Simulation summary

formula & symmetry & case & functional & remark & result \\
\hline
ordered Hf₀.₅Zr₀.₅SiO₄ & Amm2 & P = 1.5 GPa & rev-vdW-DF2 & - & hole effective mass (harmonic mean over directions) 1.306 mₑ \\
ScYN₂ & P4/mmm & - & r2SCAN & doubtful & electron band mass 0.22 mₑ \\
ZnTi₄GeC₂ & P6̄m2 & - & PBEsol & - & volume per atom 13.2 Å3/atom \\
ordered FeSe₀.₅Te₀.₅ & Pmmn & -1.6% uniaxial deformation along [001] & PBEsol & - & cell length a 3.895 Å; b lattice parameter 4.949 Å; c 6.565 Å; crystal density 8.352 g cm⁻³; mean distance to the closest neighbouring atom 2.467 Å; shortest Se–X distance (X in the first shell) 2.423 Å \\